Simulation summary

Within r2SCAN meta-GGA, the V_Al⁰ defect in RuAl₂ (Fddd) (24-atom cell) is found to have an avg. 1NN radial relaxation around the defect (+ outward, − inward) of -0.068 Å and a maximum change in position of a host atom of 0.233 Å.
a (0001)-oriented beta-Sn₃N₄ surface (P6₃/m) (3.5 Å film) was studied in DFT (PBE), where its conduction band minimum below the vacuum level equals 4.91 eV.
Within MS2, RuO₂ (I4₁/amd) is found to have a mean density of states in a window of roughly ±0.4 eV centred on EF of 0.598 states/eV per atom.
The P_Ge defect in Si₂CGe (I-42d) (1 in 8) was studied in r2SCAN meta-GGA, where its lattice parameter a equals 4.977 Å, its unit cell dimension c equals 9.508 Å, its average distance from the dopant site to its 4 nearest neighbors equals 2.325 Å and its volumetric strain based on volume per atom equals -1.190 %.
Within DFT (PBE), a (101) film of PdZn (about 9 Å thick, with Mg for the outermost Zn) is found to have a calculated bandgap energy of 0.00 eV.
A sheet of AlIn₅Te₃Se₃ was studied in DFT (PBEsol), where its alloy formation energy referenced to the corresponding In₂TeSe and Al₂TeSe sheets equals -5.868 meV/atom.
The (110) surface of Heusler TiRu2Al (Fm-3m) (8.5 Å film) was studied in r²SCAN+SOC, where its electron work function equals 4.60 eV.
Within SCAN, a (100)-oriented In₃As₂Sb surface (I-4m2) (6.6 Å film) is found to have a calculated bandgap energy of 0.40 eV.
Within vdW-DF-cx, the (001) surface of Ni (Fm-3m) (7.0 Å film) is found to have a mean density of states in a window of roughly ±0.2 eV centred on EF of 1.883 states/eV per atom, a spin polarization near the Fermi level of -82.03 % and a largest atomic spin magnetic moment of 0.711 μ_B.
The Bi_Ge defect (site 2 of 2) in ZrGe₃O₈ (Immm) (1 in 6) was studied in DFT (PBEsol), where its ΔE_sub equals 3.30 eV.
Sn substituting for Ge (site 2 of 2) in Ge2PbC3 (P3m1) (1 in 8) was studied in DFT (PBEsol), where its ΔE_sub equals 0.42 eV.
Within r2SCAN meta-GGA, a sheet of ZrSeTe (P3m1) (2 layers) is found to have a calculated bandgap energy of 0.00 eV.
ordered Hf₀.₅Ti₀.₅O₂ (Pc) was studied in r2SCAN meta-GGA, where its lattice parameter a equals 4.836 Å, its b-axis length equals 5.322 Å and its unit cell dimension c equals 4.995 Å.
A (001) film of Pd (about 10 Å thick, with Pt for the outermost Pd) was studied in DFT (PBEsol), where its mean density of states in a window of roughly ±0.2 eV centred on EF equals 2.157 states/eV per atom.
Within DFT (PBEsol), Cs₄Hg₂Te₃S (Pm) (remark: doubtful) is found to have a harmonic mean of the directional hole effective masses of 1.820 mₑ.
Within SevenNet-0 (machine-learned potential), ZnCdV₂O₇ (C2) (remark: doubtful: the cell and its end members may not have kept one structure) is found to have a ΔH_mix relative to Cd₂V₂O₇ (C2/m) and Zn₂V₂O₇ (C2/m) of 5.347 meV/atom.
The V_Rh⁰ defect (next to 10 Pt and 2 Rh) in Pt₅Rh₃ (I4/mmm) (32-atom cell) was studied in r2SCAN meta-GGA, where its mean density of states in a window of roughly ±0.4 eV centred on EF equals 1.518 states/eV per atom.
Within EAM (force field), the (0001) surface of hcp Cu (P63/mmc) (12.6 Å film) is found to have a surface formation energy of 1.22 J/m2. In experiments on Cu (Fm-3m), the mean surface energy is 1.6 J/m² (just below melting point, approximate).
The Oᵢ⁰ defect in Te (Pm-3m) (32-atom cell, from the pure elements) was studied in DFT (PBEsol), where its energy of formation equals -0.42 eV.
Ga₂Al₄As₃Sb₃ (Pm) was studied in PBE+D3(BJ), where its effective mass of electrons equals 0.06 mₑ.
Ga₃SeS₂ (C2/m) was studied in PBEsol+D3, where its effective mass of electrons equals 0.15 mₑ.
Within PET-MAD-S 1.6 (machine-learned potential), the Si_Ge⁰ defect (site 3 of 9) in ordered Ge₀.₇₅Si₀.₂₅ (P3m1) (36-atom cell, Ge-rich) is found to have an energy of formation of -0.09 eV.
Within DFT (PBE), the V_O⁰ defect (site 1 of 2) in Cu₄O₃ (I4₁/amd) (28-atom cell) is found to have an avg. 1NN radial relaxation around the defect (+ outward, − inward) of -0.097 Å and a maximum change in position of a host atom of 0.263 Å.
a (100)-oriented MgSiO₃ surface (C2/m) (12.3 Å film) was studied in DFT (PBEsol), where its ionisation energy equals 7.75 eV.